We ran HSE06 on nitrogen at an interstitial site (N_{i}) in Hf1 O4 Zr1 (Pc) (net spin 0 μB at charge +1 and 1 μB at charge 0) (remark: such energies were too low in their lab check) and found that its vertical photoionization energy (electron release from charge 0) is 5.13 eV. When Al on Ti's site in rutile TiO2 (P42/mnm) (net spin 1 μB at charge 0 and 0 μB at charge -1) is calculated with DD-r2SCAN (remark: depends on the cell's size; the host also self-traps holes; such values missed their lab check), the vertical photoionization energy (hole release from charge 0) is 1.86 eV. We ran DD-r2SCAN on a substitutional sulfur impurity at the nitrogen site (S_{N}) in wurtzite AlN (net spin 0 μB at charge +1 and 1 μB at charge 0) (remark: such values missed their lab check) and found that its vertical photoionization energy (electron release from charge 0) is 2.36 eV and its vertical emission energy if radiative (hole capture at charge 0) is 4.29 eV. We ran r²SCAN on vanadium (V, which isn't a vacancy) on B's site in BN (F-43m) (net spin 2 μB at charge 0 and 3 μB at charge -1) (remark: such energies were too low in their lab check) and found that its vertical photoionization energy (electron release from charge -1) is 0.54 eV and its vertical emission energy if radiative (hole capture at charge -1) is 4.46 eV. We ran r²SCAN on nitrogen at an interstitial site (N_{i}) in baddeleyite (ZrO2) (net spin 1 μB at charge +2 and 0 μB at charge +1) (remark: the host also self-traps holes; such energies were too low in their lab check) and found that its vertical photoionization energy (hole release from charge +2) is 3.25 eV. We ran HSE06 on Ga on Zn's site next to interstitial O in InGaZnO4 (P2/m) (with its cations ordered, net spin 1 μB at charge 0 and 0 μB at charge -1) (remark: one charge is never the lowest (negative U); such energies were too low in their lab check) and found that its vertical photoionization energy (electron release from charge -1) is 2.54 eV and its vertical emission energy if radiative (hole capture at charge -1) is 0.48 eV. We ran HISS on a substitutional strontium impurity at the lanthanum site (Sr_{La}) in hexagonal La2O3 (P-3m1) (net spin 2 μB at charge +1 and 1 μB at charge 0) (remark: the same atoms are lower as another defect; the host also self-traps holes; such values missed their lab check) and found that its vertical photoionization energy (hole release from charge +1) is 2.09 eV. We ran HISS on the vacancy–sulfur complex (Vac_{O}–S_{O}) in monoclinic Ga2O3 (on the O site with 3 Ga neighbours at a mean 1.91 Å and the O site with 3 Ga neighbours at a mean 1.91 Å, net spin 0 μB at charge +2 and 1 μB at charge +1, in a metastable form at charge +2) (remark: one charge is never the lowest (negative U); such values missed their lab check) and found that its vertical photoionization energy (electron release from charge +1) is 2.97 eV. We ran DD-r2SCAN on Au on Si's site next to S on Si's site in diamond cubic Si (Fd-3m) (net spin 1 μB at charge 0 and 0 μB at charge -1) (remark: such values missed their lab check) and found that its vertical photoionization energy (electron release from charge -1) is 0.31 eV, its vertical emission energy if radiative (hole capture at charge -1) is 0.84 eV and its vertical photoionization energy (hole release from charge 0) is 1.11 eV. When Sr on Hf's site next to interstitial Li in monoclinic HfO2 (P21/c) (net spin 0 μB at charge +1 and 1 μB at charge 0) is calculated with DD-r2SCAN (remark: one charge is never the lowest (negative U); the host also self-traps holes; such values missed their lab check), the vertical photoionization energy (hole release from charge +1) is 6.08 eV. When As on Al's site in α-Al2O3 (R-3c) (net spin 1 μB at charge -1 and 0 μB at charge -2) is calculated with r²SCAN (remark: such energies were too low in their lab check), the vertical photoionization energy (electron release from charge -2) is 3.16 eV and the vertical emission energy if radiative (hole capture at charge -2) is 3.99 eV. We ran r²SCAN on a substitutional germanium impurity at the yttrium site (Ge_{Y}) in C-type Y2O3 (on the Y site with 6 O neighbours at a mean 2.28 Å, net spin 0 μB at charge +1 and 1 μB at charge 0) (remark: one charge is never the lowest (negative U); such energies were too low in their lab check) and found that its vertical photoionization energy (electron release from charge 0) is 3.52 eV.